crystal & case & functional & remark & result \\
\hline
an O vacancy in amorphous In-Ga-Zn oxide (In:Ga:Zn = 2:3:1) & mean over 3 sites with 2 In + 1 Ga + 1 Zn around the O site & HSE & a learned potential made the glass; not checked against measurements & minimum single-hop barrier for vacancy migration, q = +2 0.76 eV \\
V_O in amorphous In-Ga-Zn-O (In:Ga:Zn = 1:3:6 at. ratio) & avg. over sites & DD-PBE0 & a learned potential made the glass; not checked against measurements & minimum single-hop barrier for vacancy migration, q = +2 0.75 eV \\
V_O in amorphous In-Ga-Zn-O (In:Ga:Zn = 5:1:6 at. ratio) & average over 3 sites, each O site surrounded by 1 In + 3 Zn & HSE & a learned potential made the glass; not checked against measurements & minimum single-hop barrier for vacancy migration, q = +2 0.55 eV \\
interstitial hydrogen in amorphous indium zinc oxide (In:Zn = 1:3) & average over 14 sites with 2 Zn around the site & HSE & a learned potential made the glass; not checked against measurements; in r2SCAN it would probably ionise first at some sites; a larger cell would probably lower r2SCAN's barrier at some sites & minimum single-hop migration barrier of H among metal sites, q = -1 0.66 eV \\
an O vacancy holding two H in amorphous Ga-Zn oxide (Ga:Zn = 1:1) & mean over sites & r²SCAN & a learned potential made the glass; not checked against measurements & minimum single-hop migration barrier of H among metal sites, q = 0 1.01 eV; minimum elementary-step reaction barrier from two metal-coordinated H to H₂ (defect charge 0) 1.36 eV; lowest single-step barrier from two metal-bound H atoms to one metal-bound H and a hydroxyl in charge state 0 1.53 eV \\
an O vacancy in amorphous Ga2O3 & mean over 25 sites with 3 Ga around the O site & HSE & a learned potential made the glass; not checked against measurements & minimum single-hop barrier for vacancy migration, q = +2 0.62 eV \\
O-vacancy defect in an a-In-Ga-O film composition of In:Ga = 2:1 (atomic) & avg. over sites & DD-PBE0 & a learned potential made the glass; not checked against measurements; only 16 of 32 sites gave a value; in r2SCAN it would probably ionise first at most sites; a larger cell would probably lower r2SCAN's barrier at most sites & minimum single-hop barrier for vacancy migration, q = 0 2.06 eV \\
H₂ as a molecular interstitial in a low-density model of amorphous InGaZnO₄ at 5.24 g/cm³ & mean over sites next to voids & HSE06 (relaxed in HSE06) & a learned potential made the glass; not checked against measurements & barrier height of the easiest single hop taking H₂ to one H on metal and an OH group, charge state 0 0.54 eV; barrier height of the easiest single hop of H₂ to a new site, charge state 0 0.92 eV \\
H_i in a-In-Ga-Zn-O (In:Ga:Zn = 5:1:3) & avg. over sites & r²SCAN & a learned potential made the glass; not checked against measurements & Em,min for one proton hop to another O, q = +1 0.71 eV \\
H_i in a-In-Ga-Zn-O (In:Ga:Zn = 2:2:1) & avg. over sites & HSE06 (relaxed in HSE06) & a learned potential made the glass; not checked against measurements; in r2SCAN it would probably ionise first at some sites & minimum single-hop migration barrier of H among metal sites, q = -1 0.66 eV \\
O vacancy holding two H in amorphous In-Ga-Zn oxide (In:Ga:Zn = 1:1:2) & avg. over sites & DD-PBE0 & a learned potential made the glass; not checked against measurements; in r2SCAN it would probably ionise first at some sites & minimum single-hop migration barrier of H among metal sites, q = 0 0.94 eV; minimum elementary-step reaction barrier from two metal-coordinated H to H₂ (defect charge 0) 1.30 eV; lowest single-step barrier from two metal-bound H atoms to one metal-bound H and a hydroxyl in charge state 0 1.15 eV \\
H_i in a-In-Ga-Zn-O (In:Ga:Zn = 3:1:1) & avg. over sites & r²SCAN & a learned potential made the glass; not checked against measurements & Em,min for one proton hop to another O, q = +1 0.60 eV \\
H_i in a-In-Ga-Zn-O (In:Ga:Zn = 2:1:3) & avg. over sites & HISS & a learned potential made the glass; not checked against measurements; in r2SCAN it would probably ionise first at some sites & minimum single-hop migration barrier of H among metal sites, q = -1 0.87 eV \\
two H sitting in one O vacancy of amorphous In-Ga oxide having In:Ga = 1:1 & avg. over sites & HSE06 (relaxed in HSE06) & a learned potential made the glass; not checked against measurements & lowest single-step barrier from two metal-bound H atoms to one metal-bound H and a hydroxyl in charge state 0 1.35 eV; minimum single-hop migration barrier of H among metal sites, q = 0 1.18 eV \\
H₂ molecule at an interstitial site in amorphous InGaZnO with an In:Ga:Zn ratio of 1:3:2 & mean over sites next to voids & HSE06 (relaxed in HSE06) & a learned potential made the glass; not checked against measurements & barrier height of the easiest single hop taking H₂ to one H on metal and an OH group, charge state 0 0.81 eV; barrier height of the easiest single hop of H₂ to a new site, charge state 0 0.95 eV \\
two H sitting in one O vacancy of amorphous In-Ga oxide having In:Ga = 3:1 & avg. over sites & HSE & a learned potential made the glass; not checked against measurements; only 4 of 8 sites gave a value; a larger cell would probably lower r2SCAN's barrier at most sites & minimum elementary-step reaction barrier from two metal-coordinated H to H₂ (defect charge 0) 1.24 eV \\